Computed values

Calculations on the ligand transfer F* + NbCl5 → Cl* + NbFCl4, which hands Cl to a top Hf atom (originally bonded to 5 F and 1 O) on amorphous HfO2 with 6.7 F/nm² (1.19 nm² surface cell) with RPBE//r2SCAN+rVV10 (remark: not checked against measurements; one patch of a glass that a learned potential made; the ligand ends on another atom; the surface is metastable, as it has a lower form) yield a reaction energy (from the separated reactants to the separated products) of 0.08 eV and a desorption energy of the gaseous product of -0.78 eV.

With PBE0-D3(BJ)/SMD//B3LYP-D4, we obtain for the reaction of the HF2⁻ anion with Ge(GeH3)(SiH3)(OH)–SiH3 (model compound for SiGe) that cleaves the Ge–Si linkage in water (microsolvated by 3 additional H2O, c(etchant) = 1 mol/L, direct path without an adduct) (remark: this method missed its lab check; no saddle was found, so a constrained structure stands in for it) a Gibbs energy of the first transition state relative to the separated reactants (Ge-F forms and Ge-Si breaks, 25 °C) of 149.3 kJ/mol.